Task: estimate the r2SCAN meta-GGA result for MgPt₃ (space group #221).
Answer: ħω_max 35 meV

Task: estimate the r2SCAN meta-GGA result for Heusler YPd₂In.
Answer: ħω_max 23 meV

Task: estimate the PBEsol + SOC result for Hf₄BiAsP₂ (space group #187).
Answer: ħω_max 50 meV

Task: estimate the r2SCAN meta-GGA result for Hf₂Ag (space group #139).
Answer: ħω_max 21 meV

Task: estimate the PBEsol + SOC result for pyrite-type platinum dibismuthide (space group #205).
Answer: ħω_max 18 meV

Task: estimate the PBEsol + SOC result for YbPdTl (space group #189).
Answer: ħω_max 19 meV

Task: estimate the r2SCAN meta-GGA result for C54 titanium digermanide.
Answer: ħω_max 39 meV

Q: What does r2SCAN meta-GGA give for SrGaSi (space group #187)?
A: The ħω_max is 46 meV.

Q: What does PBEsol + SOC give for cubic Laves phase TaCr₂?
A: The ħω_max is 52 meV.

Task: estimate the r2SCAN meta-GGA result for Zr₅Rh₃ (space group #193).
Answer: ħω_max 32 meV

Task: estimate the r2SCAN meta-GGA result for Sc₂SbSe (space group #59).
Answer: ħω_max 34 meV

Q: What does PBEsol on HSE06 bands give for conduction-band electrons in MgZnO₂ (space group #26)?
A: The ħω_max is 83 meV.